Calculated properties

Ba2Al2Se5 [Pbca]
functional: r²SCAN
volume: 29.2 Å³ per atom

MgFeAg2 [Cmcm]
functional: r²SCAN
remark: the magnetic order is undecided
largest atomic moment: 2.95 μB
magnetisation: 0.49 T
size of the spin polarisation at Fermi level: 27 %
lead of parallel spins over the best other order: 0.0 meV per magnetic atom

Co3Cu5 [Pmmm]
functional: r²SCAN
shear modulus: 68 GPa
Young's modulus: 181 GPa

AgHf2O3(BO3) [P321]
functional: r²SCAN
calculated band gap: 3.37 eV

BaLaV2O6 [P42/mmc]
functional: r²SCAN+U
calculated least direct gap: 0.52 eV

K8SrCaW4ReO20(AsO4) [P1]
functional: HSE06
formation energy: -2.19 eV per atom

Ni3MoO6 [R3]
functional: r²SCAN
gain of a spin spiral over the lowest collinear order: 0.0 meV per magnetic atom
twist of the spin spiral: 0 ° per nm
angle from collinear of the spiral's nearest spins that turn: 0.00 °
share of a twist's cost that competing couplings take away: 0.00 %

CrP2N5 [P-1]
functional: r²SCAN+rVV10
magnetic moment: 0.00 μB per atom

SrRu2O4 [I41]
functional: r²SCAN
magnetic moment: 0.00 μB per atom

Hf2O3Se [R-3m]
functional: r²SCAN+rVV10
volume: 14.8 Å³ per atom

CsLiMg3Co8Si16O40F8 [C2/m]
functional: r²SCAN+U+rVV10
volume: 12.7 Å³ per atom

Co2Sn5 [C2/c]
functional: r²SCAN
shear modulus: 32 GPa
Young's modulus: 85 GPa